TASK gives an O vacancy near the interface of amorphous Al2O3 on amorphous InGaZn4O7 (5.2 Å into the amorphous Al2O3 from interface 1, at a site bonded to 3 Al) (remark: one site in one model; shallow levels aren't counted; a nearby site is lower; a lower state of another sort isn't counted; includes a wider rearrangement of the stack; a lower structure may be missing) a stable charge state across the a-InGaZn4O7 band gap of 2 e.